First-principles data

NaPRb₂ (P6₃/mmc, No. 194), under biaxial strain of +1.5% in the (0001) plane; LDA; energy relative to the unstrained cell: 1.755 meV/atom; mean in-plane stress, positive in tension: 0.596 GPa
Cd4HgSeTe4 (I-4), +2.4% uniaxial strain along [110]; PET-MAD-S 1.6 (machine-learned potential); energy relative to the unstrained cell: 1.875 meV/atom; uniaxial stress, positive in tension: 0.736 GPa